Calculated properties

Task: estimate the PET-OMAD-S (machine-learned potential) result for Mo<sub>7</sub>N<sub>8</sub>W (P3m1) (-3% (0001) biaxial strain).
Answer: E<sub>strained</sub> − E<sub>unstrained</sub> 31.91 meV/atom and average in-plane stress (tensile positive) -18.29 GPa

Task: estimate the r²SCAN result for GeSi<sub>7</sub>Sn<sub>2</sub> (Imm2) (+1.5% [001]/[100] shear strain).
Answer: E<sub>strained</sub> − E<sub>unstrained</sub> 1.011 meV/atom and τ<sub>shear</sub> 0.943 GPa

Task: estimate the SevenNet-l3i5 (machine-learned potential) result for molybdenum phosphide (P-6m2) (-1% (10-10) biaxial strain).
Answer: E<sub>strained</sub> − E<sub>unstrained</sub> 2.938 meV/atom and average in-plane stress (tensile positive) -3.228 GPa

Q: What does MACE-MPA-0 (machine-learned potential) give for C<sub>5</sub>HfNb<sub>4</sub> (R-3m) (+2.4% (0001) biaxial strain)?
A: The E<sub>strained</sub> − E<sub>unstrained</sub> is 21.84 meV/atom and the average in-plane stress (tensile positive) is 12.22 GPa.

Task: estimate the CHGNet 0.3.0 (machine-learned potential) result for LaO<sub>4</sub>RbTi (I4mm) (-1.6% (100) biaxial strain).
Answer: E<sub>strained</sub> − E<sub>unstrained</sub> 3.149 meV/atom and average in-plane stress (tensile positive) -1.899 GPa

Q: What does GGA-PBE give for wurtzite cadmium telluride (+1.6% (0001) biaxial strain)?
A: The E<sub>strained</sub> − E<sub>unstrained</sub> is 1.472 meV/atom and the average in-plane stress (tensile positive) is 1.044 GPa.

Task: estimate the PBEsol+D3(BJ) result for diamond (carbon) (+3% (110) biaxial strain).
Answer: E<sub>strained</sub> − E<sub>unstrained</sub> 36.18 meV/atom and average in-plane stress (tensile positive) 33.83 GPa

Task: estimate the PBE+D4 result for AgAsO<sub>3</sub> (C2/c) (+3.6% [100]/[010] shear strain) (remark: doubtful: it includes the strain energy of another functional's geometry).
Answer: E<sub>strained</sub> − E<sub>unstrained</sub> 0.298 meV/atom

Task: estimate the WC result for 2H-zinc sulphide (-2.4% (0001) biaxial strain).
Answer: E<sub>strained</sub> − E<sub>unstrained</sub> 10.32 meV/atom and average in-plane stress (tensile positive) -3.576 GPa

Q: What does PBE+D3 give for tetragonal magnesium fluoride (-3% [100] uniaxial strain)?
A: The E<sub>strained</sub> − E<sub>unstrained</sub> is 2.411 meV/atom and the uniaxial tensile stress (negative in compression) is -2.038 GPa.

Task: estimate the SevenNet-l3i5 (machine-learned potential) result for a sheet of FeS (-1.5% uniaxial strain in its plane, at right angles to a shortest lattice vector).
Answer: E<sub>strained</sub> − E<sub>unstrained</sub> 1.530 meV/atom and uniaxial stress as force per unit width (positive for tension) -1.004 N/m

Task: estimate the MEAM (force field) result for L12 Pt<sub>3</sub>Ti (Pm-3m) (biaxially strained by +2.4% in the (001) plane, cell otherwise fixed).
Answer: E<sub>strained</sub> − E<sub>unstrained</sub> 27.52 meV/atom and average in-plane stress (tensile positive) 11.22 GPa

Q: What does CHGNet 0.3.0 (machine-learned potential) give for a two-dimensional (2D) nanosheet of HfSe<sub>6</sub>TiZr (+1.5% in-plane biaxial strain)?
A: The E<sub>strained</sub> − E<sub>unstrained</sub> is 2.050 meV/atom and the mean in-plane 2D stress (positive = tensile) is 0.523 N/m.

Q: What does MACE-MPA-0 (machine-learned potential) give for Nb4AlC3 (P63/mmc) (+3.6% shear strain between [1-100] and [11-20])?
A: The E<sub>strained</sub> − E<sub>unstrained</sub> is 6.654 meV/atom and the τ<sub>shear</sub> is 4.515 GPa.

Task: estimate the MACE-MPA-0 (machine-learned potential) result for As<sub>2</sub>Co<sub>2</sub>IrNi (P-62m) (-2% (0001) biaxial strain).
Answer: E<sub>strained</sub> − E<sub>unstrained</sub> 8.537 meV/atom and average in-plane stress (tensile positive) -5.441 GPa

Task: estimate the GGA-PBE result for In₂GaAlO₆ (R3) (-1.2% [11̄00] uniaxial strain).
Answer: E<sub>strained</sub> − E<sub>unstrained</sub> 1.281 meV/atom and uniaxial tensile stress (negative in compression) -2.946 GPa

Q: What does GFN1-xTB (tight binding) give for B<sub>2</sub>NP (P3m1) (biaxially strained by +2% in the (11-20) plane, cell otherwise fixed)?
A: The E<sub>strained</sub> − E<sub>unstrained</sub> is 12.71 meV/atom and the average in-plane stress (tensile positive) is 10.79 GPa.

Q: What does PET-OMat-S (machine-learned potential) give for CoCrO<sub>4</sub>Pt<sub>2</sub> (P-1) (+2.4% (010) biaxial strain)?
A: The E<sub>strained</sub> − E<sub>unstrained</sub> is 15.60 meV/atom and the average in-plane stress (tensile positive) is 9.025 GPa.

Task: estimate the Stillinger-Weber (force field) result for CdS<sub>2</sub>Zn (P3m1) (-1.2% (0001) biaxial strain).
Answer: E<sub>strained</sub> − E<sub>unstrained</sub> 3.110 meV/atom and average in-plane stress (tensile positive) -1.875 GPa

Task: estimate the GFN1-xTB (tight binding) result for Al<sub>2</sub>As<sub>4</sub>Ga<sub>3</sub>P (R3m) (+2% axial strain along [0001] at fixed cross-section).
Answer: E<sub>strained</sub> − E<sub>unstrained</sub> 3.187 meV/atom and uniaxial tensile stress (negative in compression) 2.174 GPa

Q: What does PBE+D3(BJ) give for Ga<sub>6</sub>S<sub>5</sub>Se (Cm) (+2% (100) biaxial strain)?
A: The E<sub>strained</sub> − E<sub>unstrained</sub> is 3.319 meV/atom and the average in-plane stress (tensile positive) is 1.281 GPa.

Task: estimate the DFT-LDA result for AlIn<sub>5</sub>N<sub>6</sub> (P-4m2) (+1.5% (001) biaxial strain).
Answer: E<sub>strained</sub> − E<sub>unstrained</sub> 2.746 meV/atom and average in-plane stress (tensile positive) 2.025 GPa

Q: What does PET-OMat-S (machine-learned potential) give for Ge<sub>3</sub>Ir<sub>4</sub>Ni<sub>4</sub>Si<sub>5</sub> (Pm) (+3.6% [100]/[001] shear strain)?
A: The E<sub>strained</sub> − E<sub>unstrained</sub> is 5.480 meV/atom and the τ<sub>shear</sub> is 3.472 GPa.

Q: What does MACE-MPA-0 (machine-learned potential) give for calcium fluoride (Fm-3m) (-0.5% [001] uniaxial strain)?
A: The E<sub>strained</sub> − E<sub>unstrained</sub> is 0.136 meV/atom and the uniaxial tensile stress (negative in compression) is -0.624 GPa.